DFT results

single H2O inserted as an intact molecule or an OH pair into an a-InGaZnO$_{4}$ model cooled at 270 K/ps, at a site beside a void where it rests at charge 0 as two hydroxyls, with O bonded to Zn at 2.12 Å, In at 2.20 Å, In at 2.26 Å, and O bonded to Zn at 1.92 Å, In at 2.10 Å by HISS (remark: a learned potential made the glass; not checked against measurements, and a related check on crystals missed; one site in one model; includes a lasting rearrangement of the glass) => energy as two hydroxyls less that as the whole molecule -1.21 eV